Simulation summary

Sc$_3$Fe$_3$SiAs$_2$ in P$\bar{6}$2m by r2SCAN => net spin moment 0.3 Bohr magnetons per atom
CaGeO$_2$(OH)$_2$ in Fdd2 by r2SCAN => net spin moment 0.0 Bohr magnetons per atom
Cs2GeI4 in Fmm2 by r²SCAN+rVV10 => mean refractive index change per unit pressure 271.31 10⁻³ per GPa, largest stress-optical coefficient 365.45 per TPa, largest longitudinal-mode acousto-optic figure of merit 4290.3 10⁻¹⁵ s³/kg, highest value of the Brillouin figure n⁷p²/(ρv) 53371.5 10⁻⁹ m² s/kg
LaNiAsN in P4/nmm by r2SCAN => V/N 16 Å3/atom
Ba$_3$PbS$_4$ in Pm$\bar{3}$m by r²SCAN+rVV10 => ρ 5.00 g/cm^3, energy above the convex hull of competing phases 17 meV atom⁻¹, cohesive energy 4.75 eV atom⁻¹
AlGaY4Si6 in P-6m2, No. 187 by anisotropic Eliashberg theory in r²SCAN => superconducting transition temperature from anisotropic Eliashberg theory with the r2SCAN functional 7.8 K
Sr$_4$Ga(CN$_2$)N$_3$ in P2$_1$/c by r2SCAN => ρ 4.52 g/cm^3, energy above the convex hull of competing phases -12 meV atom⁻¹, cohesive energy 4.66 eV atom⁻¹; vs experimental value: Sr4Ga(CN2)N3 (monoclinic): density 4.532 g/cm³ (150 K, calculated from X-ray cell)
orthorhombic praseodymium scandium oxide by the free ion's multiplets => effective magnetic moment of the free f ion at room temperature 3.6 Bohr magnetons